| crystal | symmetry | system | method | remark | result |
|---|---|---|---|---|---|
| trigonal Te | P3_121 | B interstitial (B_i) | DFT-HSE06 | an unsure finite-size correction; a lower state may be missing; a charge may not be stable; this method missed its lab check on levels | zero-phonon transition energy for electron capture by the q = +1 defect 0.33 eV; relaxation energy for electron capture in charge state +1 0.13 eV; average phonon energy ⟨ħω⟩ for electron trapping at a defect of charge +1 25 meV; classical ΔE_b for nonradiative electron capture at charge +1 0.08 eV; free-to-bound emission peak (radiative electron capture, initial q = +1) 0.20 eV; emission linewidth at 300 K for electron capture by the +1 charge state 0.20 eV |
| ML NbOF2 (structure type: NbOI2) | - | coherent reversal path at constant lattice | DFT-PBEsol | not checked against measurements | polarization reversal barrier 4.93 meV per 8-atom cell |
| a single Pt adatom on Co(0001) under 1.5% of biaxial tension | - | - | RPBE | the same calculation in r2SCAN+rVV10 missed its lab check on metal adatoms | atomic adsorption energy with respect to the isolated atom (negative means binding) -4.445 eV |
| amorphous InGaO_x (In/Ga = 1/2) | - | O atom (bonded to 1 In and 2 Ga; 3.63 Å from the defect) at an O vacancy holding two H (charge +2; as one H on metal and a hydroxyl; the missing O was bonded to 3 Ga; nearest metals Ga at 2.0 Å, Ga at 2.1 Å, Ga at 2.3 Å, Ga at 2.8 Å and Ga at 3.1 Å) | LAK on r2SCAN geometries | such values missed their lab check; a learned potential made the glass | electric quadrupole coupling constant C_Q of the O-17 nucleus 4.54 MHz |
| reaction Ru(dmbd)(CO)3* → Ru(CO)3* + dmbd* on Al-terminated RuAl(100) precovered with 4.3 C2H5 per nm² | - | 1.61 nm² cell, dmbd: 2,3-dimethylbutadiene | harmonic transition-state theory on RPBE//rev-vdW-DF2 | a lower path may have been missed; DFT didn't follow the whole path; may be too fast, as any rise to the separated fragments isn't counted | common logarithm of the reaction probability per surface collision from the gas phase at 300 °C, layer blocking not included -32.6 |
| clean GaN(10-10) surface | - | ordered monolayer of the sulfonic acid C8H18O3S (R-SO3H → RSO3* + H*, R = octyl, H* on a surface anion), 3.04 molecules per square nanometre, with 1 in the computational cell | BEEF-vdW on rev-vdW-DF2 geometries | not checked against measurements | monolayer formation energy per molecule from the uncoated substrate and the vapor (negative values favorable) -4.09 eV |
| a single Bi adatom at a close-packed step of Mo(110) | - | - | r2SCAN+rVV10 | this method missed its lab check on barriers; the slab's magnetism may be an artefact | activation energy for adatom hopping on the upper terrace 0.541 eV; step-edge diffusion barrier (hopping along the step's foot) 0.441 eV; step-edge crossing barrier for a downward hop, referenced to the adatom at the upper edge 0.816 eV; E_ES (hopping), descent saddle relative to terrace saddle 0.556 eV; E_a for step descent by exchange (initial state at the upper step edge) 1.054 eV; Schwoebel barrier for exchange at the step edge (descent saddle less terrace saddle) 0.794 eV |
| HfO2(001) (monoclinic, hydroxylated, bridging OH at 7.6 nm⁻²) | - | Al atom (in AlCl2; bonded to 2 Cl, and to 3 O of the surface) of reacted AlCl3 (split into AlCl2 (on Hf and O) and Cl (on Hf)), adsorption density 0.95 nm⁻² | HSE06 ΔSCF on r2SCAN+rVV10 geometries | its lab check passed, but had no case like this; its calibration, in a metal, may not carry over; other products may be lower | Al 2p3/2 binding energy (referenced to the vacuum level of the adsorbate-free surface, calibrated to one measured line) 79.65 eV |
| a-HfO2-coated a-InGaZn4O7 | - | Hf atom (bonded to 5 O at 1.98 to 2.11 Å; 3.2 Å from the defect's centre; 1.0 Å into the amorphous HfO2 from the interface) at an O vacancy with added 2 H (charge +2; 1.4 Å into the amorphous InGaZn4O7 from the interface) in a stack | HSE06 ΔSCF | atoms' shifts narrowly missed their lab check; one small model of the interface; includes a wider rearrangement of the stack; atoms move off their sites; the frozen core made Hf's shifts 21% too large in test molecules | Hf 4f CLS vs. the same atom with the defect absent 0.07 eV |
| otherwise clean InP(110) | - | reaction H* + H* → H2(g) (recombinative desorption) at two top atoms that face each other across a trough (In-H and P-H), 1.47 nm² cell | HSE06-D3(BJ)//r2SCAN+rVV10 | r2SCAN+rVV10 missed its lab check on barriers | E_a 0.82 eV; E_a,rev (from adsorbed products) 0.95 eV |
| ZnO | - | Cu–S complex (Cu_Zn–S_O), charge +1, spin 1, about Cs symmetry, nucleus: S with 1 Cu at 2.24 Å and 3 Zn at 2.29 Å, part of the defect, 2.24 Å from the atom with the most spin | r2SCAN on HSE06 geometries | another electronic state than HSE06's | e²Qq/h of ³³S -17.6 MHz; spin density integrated over the atom's Voronoi cell 0.320 electrons |
| corundum (Al2O3) | - | Hf–H complex (Hf_Al–H_i), charge +1, spin 1/2, about C1 symmetry, nucleus: Al with 6 O at 1.84 to 2.01 Å, 3.49 Å from the atom with the most spin | PBEsol on HSE06 geometries | this charge is never the stable one | ²⁷Al nuclear quadrupole coupling constant (NQCC) 2.80 MHz; spin density integrated over the atom's Voronoi cell 0.004 electrons |
| the gas-phase ligand exchange CuCl + GeH4 → CuH + GeH3Cl | - | - | transition-state theory with Eckart tunneling on r2SCAN-D4//ωB97X-D3(BJ) | not checked against measurements | log₁₀[k_∞(100 °C)/(cm³ molec⁻¹ s⁻¹)] -15.6; log₁₀[k_∞(200 °C)/(cm³ molec⁻¹ s⁻¹)] -14.2; log₁₀[k_∞(300 °C)/(cm³ molec⁻¹ s⁻¹)] -13.3; log₁₀[k_∞(400 °C)/(cm³ molec⁻¹ s⁻¹)] -12.6 |
| adsorbate-free (111) surface of CoSi2 with Si/Co/Si as its top three atomic layers | - | F atom (bonded to C; F-C 1.34 Å; one of 2 alike) of intact adsorbed hexafluorobutadiene, adsorption density 0.91 nm⁻² | RPBE ΔSCF on r2SCAN+rVV10 geometries | not checked against measurements; at best metastable, as a reacted form is lower | E_B(F 1s) plus adsorbate-free surface work function, minus E_B of F bonded to C in gaseous C4F6 (F–C 1.35 Å) -2.04 eV |
| cubic ZnS | - | Ca atom occupying a Zn lattice site (Ca_Zn), atoms exchanged with reservoirs of the pure elements | r2SCAN with HSE06 band edges | not checked against measurements | formation energy with the Fermi level at midgap -1.57 eV; thermodynamically stable charge state at E_F = E_VBM + E_g/2 0.00 e |
| monoclinic Ga2O3 | - | Be–Cl complex (Be_Ga–Cl_O), charge +1, spin 1/2, on the Ga site with 4 O at a mean 1.84 Å and the O site with 3 Ga at a mean 1.91 Å, about C1 symmetry, nucleus: O with 3 Ga at 1.88 to 2.03 Å, 2.31 Å from the atom with the most spin | DFT-HSE06 | - | ¹⁷O Fermi contact term -67.4 MHz; anisotropic ¹⁷O hyperfine coupling constant b (A∥ = a + 2b) -53.8 MHz; e²qQ/h for ¹⁷O -1.12 MHz; EFG asymmetry parameter η 0.62; spin density integrated over the atom's Voronoi cell 0.322 electrons; local s-channel spin population (PAW-sphere projection) 0.010 electrons |
| N on Si's site with added H near the interface of HfO2 on Si(001) | - | 1.8 Å into the Si from interface 1, the upper (001) face of Si against HfO2 | TASK | one site in one model; one charge is only metastable; the passivant doesn't stay bonded at the defect; includes a wider rearrangement of the stack; the same calculation in HSE06 missed its lab check | ε(+2/+1) − E_VBM, Si -0.17 eV |
| amorphous In-Ga-Zn oxide (In:Ga:Zn = 1:2:1) | - | Ga atom (with a share of the trapped electrons; neighbours O at 1.82, 1.88 and 1.97 Å; nearest metal Ga at 2.44 Å; 1.87 Å from the defect) at an O vacancy (charge 0; the missing O was bonded to 2 Ga and 1 Zn; nearest metals Ga at 1.6 Å, Ga at 1.9 Å, Zn at 2.6 Å, Ga at 3.0 Å and Ga at 3.1 Å) | r2SCAN ΔSCF | not checked against measurements; a learned potential made the glass | Ga 2p chemical shift in binding energy, referenced to the average of all Ga sites in the defect-free film -0.21 eV |
| Mo3Si | Pm-3n | Sb interstitial (Sb_i) | optB86b-vdW on r2SCAN geometries | not checked against measurements; it pushes an atom of Si off its site | heat of solution of Sb from bulk antimony 7.43 eV |
| second transition state in the aqueous cleavage of the Si-C bond of SiF3-C(SiH3)3 (a cluster model of SiC or SiCO) by F⁻ | - | 3 further explicit waters, etchant at 1 mol/L, associative path; at this point: Si-O forms | B3LYP-D4/C-PCM | - | silicon–carbon separation along the bond to the leaving group 1.887 Å; imaginary-mode frequency ν_i (magnitude) 58 1/cm; r(Si–O, forming) 2.960 Å; attack angle relative to the bond to the leaving group 178 degrees |
| clean AlN(10-10) surface | - | ordered monolayer of the carboxylic acid C13H10O2 (R-COOH → RCOO* + H*, R = biphenyl-4-yl, H* on a surface anion), 2.59 molecules per square nanometre, with 2 in the computational cell | optB88-vdW on rev-vdW-DF2 geometries | this kind of calculation missed its lab check; such changes were mostly too negative | vacuum level shift ΔE_vac on coating, excluding band bending -1.48 eV |
| initially bare Cu2O(111) with 4.8 O per nm² removed and 2 Cl put in place of each | - | cell area 1.24 nm² | RPBE//r2SCAN+rVV10 | a rebuilt layer, which a real surface needn't reach | change in the vacuum level from the unmodified surface, with potentials aligned deep in the slab 0.72 eV |
| reactant complex of the gas-phase ligand exchange Pt(CH3)3Cp + AlCl3 → Pt(CH3)3Cl + AlCpCl2 | - | total electron spin 0 | ωB97X-D3(BJ) | - | d(Pt–C) for the bond broken by the reaction 2.35 Å; bond order (Mayer) of the Pt–C bond broken on going from reactants to products 1.13; d(Al–Cl) for the bond broken by the reaction 2.10 Å; bond order (Mayer) of the Al–Cl bond broken on going from reactants to products 1.16; distance between the Pt and Cl atoms that become bonded in the reaction 5.28 Å; bond order (Mayer) of the Pt–Cl bond formed on going from reactants to products 0.00 |
| reaction H2O* + O* → 2 OH* on Ru/Si-terminated CsCl-type RuSi(110) precovered with 14.4 Si per nm² | - | A = 0.97 nm² | harmonic transition-state theory on r2SCAN+rVV10//rev-vdW-DF2 | the same calculation in rev-vdW-DF2 missed its lab check on clean surfaces' barriers; the surface itself rearranges | common logarithm of the rate constant of the forward reaction in s⁻¹ per site, at 200 °C and unit coverages 5.0; common logarithm of the rate constant of the forward reaction in s⁻¹ per site, at 300 °C and unit coverages 5.7; common logarithm of the rate constant of the forward reaction in s⁻¹ per site, at 400 °C and unit coverages 6.3 |